Calculated properties

When the dissociation of adsorbed Ir(CH$_{2}$CHCH$_{2}$)$_{3}$ into adsorbed Ir(CH$_{2}$CHCH$_{2}$)$_{2}$(CH$_{2}$CHCH) and H on H-precovered Ir(211) (5.5 H atoms per nm²) (surface cell area 1.82 nm²) is calculated with harmonic transition-state theory on optB88-vdW//rev-vdW-DF2 (remark: the same calculation in rev-vdW-DF2 missed its lab check on clean surfaces' barriers; the barrier may be too high, as the path starts above the reactants' lowest state; may be too fast, as any rise to the separated fragments isn't counted), the log10 of the forward rate constant in s⁻¹ (200 °C) is 7.7, the log10 of the forward rate constant in s⁻¹ (300 °C) is 8.7 and the log10 of the forward rate constant in s⁻¹ (400 °C) is 9.4.

We ran harmonic transition-state theory on rev-vdW-DF2 on the reaction AlCpCl* → AlCl* + (Cp)* on Al/Ir-terminated IrAl(110) (remark: this method missed its lab check on barriers; an adsorbate's ring lies on the surface, and has nearly left its metal) and found that its log10 of the forward rate constant in s⁻¹ (200 °C) is 8.7, its log10 of the forward rate constant in s⁻¹ (300 °C) is 9.6 and its log10 of the forward rate constant in s⁻¹ (400 °C) is 10.2.

When the reaction cyclo[C(CH3)(SiI)CHCHCHCH]* → (MeCp)* + SiI* on Sc/Si-terminated ScSi(010) (axes c < a < b) is calculated with harmonic transition-state theory on RPBE//rev-vdW-DF2 (remark: the path may rise further; the barrier may be far too high, as the path may not begin at the reactant's lowest pose; only an estimate, as no saddle converged; further bonds break past the saddle), the log10 of the forward rate constant in s⁻¹ (200 °C) is 4.1, the log10 of the forward rate constant in s⁻¹ (300 °C) is 5.7, the log10 of the forward rate constant in s⁻¹ (400 °C) is 6.8 and the log10 of the backward rate constant in s⁻¹ (300 °C, per site at unit coverages) is -22.5.

When the reaction O2* → 2 O* on Ru(10-15) precovered with 1.2 dmbd per nm² (1.69 nm² cell, dmbd: 2,3-dimethylbutadiene) is calculated with harmonic transition-state theory on rev-vdW-DF2 (remark: this method missed its lab check on clean surfaces' barriers; an adsorbed state may be short-lived; it may split as it lands), the log10 of the forward rate constant in s⁻¹ (200 °C) is 13.0, the log10 of the forward rate constant in s⁻¹ (300 °C) is 13.0 and the log10 of the forward rate constant in s⁻¹ (400 °C) is 13.0.

We ran harmonic transition-state theory on r2SCAN+rVV10//rev-vdW-DF2 on the reaction Rh(hfac)(CO)2* → Rh(hfac)(CO)* + CO* on Rh(111) precovered with 2.5 CH3 per nm² (1.57 nm² cell, hfac: hexafluoroacetylacetonate) (remark: the same calculation in rev-vdW-DF2 missed its lab check on clean surfaces' barriers; the search may have missed a lower arrangement of the layer; the slab's lower magnetic state isn't used; may be too fast, as any rise to the separated fragments isn't counted) and found that its log10 of the forward rate constant in s⁻¹ (200 °C) is 6.7, its log10 of the forward rate constant in s⁻¹ (300 °C) is 7.9, its log10 of the forward rate constant in s⁻¹ (400 °C) is 8.7 and its log10 of the reaction probability per collision from the gas (300 °C, if the layer doesn't block it) is 0.0.

When the reaction Al(Me-amd)Cl2* → AlCl2* + Me-amd* on Al-terminated NiAl(100) (Me-amd: N,N'-dimethylacetamidinate) is calculated with harmonic transition-state theory on r2SCAN+rVV10//rev-vdW-DF2 (remark: the same calculation in rev-vdW-DF2 missed its lab check on barriers), the log10 of the forward rate constant in s⁻¹ (200 °C) is 5.0, the log10 of the forward rate constant in s⁻¹ (300 °C) is 6.6, the log10 of the forward rate constant in s⁻¹ (400 °C) is 7.7 and the log10 of the reaction probability per collision from the gas (300 °C) is 0.0.

We ran harmonic transition-state theory on rev-vdW-DF2 on the reaction MoH2Cp2* → MoHCp2* + H* on Mo(321) precovered with 1.8 (Cp) per nm² (surface cell area 1.67 nm²) (remark: this method missed its lab check on clean surfaces' barriers; an adsorbate's ring lies on the surface, and has nearly left its metal; an adsorbed state may be short-lived; it may split as it lands; may be too fast, as any rise to the separated fragments isn't counted) and found that its log10 of the forward rate constant in s⁻¹ (200 °C) is 13.0, its log10 of the forward rate constant in s⁻¹ (300 °C) is 13.1 and its log10 of the forward rate constant in s⁻¹ (400 °C) is 13.1.

We ran harmonic transition-state theory on optB88-vdW//rev-vdW-DF2 on the reaction Ti(CH2)(CH3)Cp2* → Ti(CH3)Cp2* + CH2* on Si/Ti-terminated C54-TiSi2(131) (axes a < b < c) (remark: the same calculation in rev-vdW-DF2 missed its lab check on barriers; an adsorbate's ring lies on the surface, and has nearly left its metal; a lower path, on which other bonds change too, may exist) and found that its log10 of the forward rate constant in s⁻¹ (200 °C) is 1.1, its log10 of the forward rate constant in s⁻¹ (300 °C) is 3.0, its log10 of the forward rate constant in s⁻¹ (400 °C) is 4.4 and its log10 of the backward rate constant in s⁻¹ (300 °C, per site at unit coverages) is -7.2.

We ran harmonic transition-state theory on rev-vdW-DF2 on the reaction Al(CH$_{3}$CH(CH$_{2}$)CH$_{3}$)3* + CuCl* → Al(CH$_{3}$CH(CH$_{2}$)CH$_{3}$)3Cl* + Cu* on Al/Cu-terminated θ-CuAl$_{2}$(101) (remark: this method missed its lab check on barriers; only an estimate, as no saddle converged) and found that its log10 of the forward rate constant in s⁻¹ (200 °C, per site at unit coverages) is 6.3, its log10 of the forward rate constant in s⁻¹ (300 °C, per site at unit coverages) is 7.3, its log10 of the forward rate constant in s⁻¹ (400 °C, per site at unit coverages) is 8.0 and its log10 of the backward rate constant in s⁻¹ (300 °C, per site at unit coverages) is 8.4.

When the reaction Ti(N(CH3)2)2Cl2* → Ti(N(CH3)2)2Cl* + Cl* on Al-terminated Al3Ti(110) precovered with 5.0 C2H5 per nm² (surface cell area 1.4 nm²) is calculated with harmonic transition-state theory on RPBE//rev-vdW-DF2 (remark: only an estimate, as no saddle converged; may be too fast, as any rise to the separated fragments isn't counted; the reactant is unbound in this method, so this means little), the log10 of the forward rate constant in s⁻¹ (200 °C) is -12.0, the log10 of the forward rate constant in s⁻¹ (300 °C) is -8.0 and the log10 of the forward rate constant in s⁻¹ (400 °C) is -5.2.

We ran harmonic transition-state theory on optB88-vdW//rev-vdW-DF2 on the formation of Mo(NH$_{2}$)(CO)$_{5}$* and H* from Mo(NH$_{3}$)(CO)$_{5}$* on the Mo/N-terminated β-Mo$_{2}$N(001) slab (remark: the same calculation in rev-vdW-DF2 missed its lab check on barriers; only an estimate, as no saddle converged) and found that its log10 of the forward rate constant in s⁻¹ (200 °C) is -9.0, its log10 of the forward rate constant in s⁻¹ (300 °C) is -5.1, its log10 of the forward rate constant in s⁻¹ (400 °C) is -2.4 and its log10 of the backward rate constant in s⁻¹ (300 °C, per site at unit coverages) is -4.3.

We ran harmonic transition-state theory on optB88-vdW//rev-vdW-DF2 on the reaction Al(CH3CH(CH2)CH3)(Cp)* → Al(Cp)* + CH3CH(CH2)CH3* on Al-terminated γ-TiAl(110) (remark: the same calculation in rev-vdW-DF2 missed its lab check on barriers; no saddle, as the path falls straight to the products) and found that its log10 of the forward rate constant in s⁻¹ (200 °C) is 10.5, its log10 of the forward rate constant in s⁻¹ (300 °C) is 10.8, its log10 of the forward rate constant in s⁻¹ (400 °C) is 11.0 and its log10 of the backward rate constant in s⁻¹ (300 °C, per site at unit coverages) is 10.2.